With DD-RSH-CAM, we obtain for the Asᵢ defect in α-SnO (remark: an unsure finite-size correction; a lower state may be missing; this method missed its lab check on levels) a ZPL energy for electron capture by the 0 charge state of 0.35 eV, a dFC (electron capture, initial charge state 0) of 0.49 eV, an avg. phonon energy (e⁻ capture at q = 0) of 39 meV, a lower limit of the Huang-Rhys parameter for electron capture at q = 0 of 12.7 and a classical ΔEb for nonradiative electron capture at charge 0 of 0.01 eV.

Calculations on vacancy-mediated migration of zinc in MoP (P6̄m2) (substitutional on the P site, paired with V_P) with PBEsol on r²SCAN geometries (remark: the same calculation in r2SCAN missed its lab check) yield an extrinsic diffusion activation energy (fixed vacancy concentration) of 1.95 eV.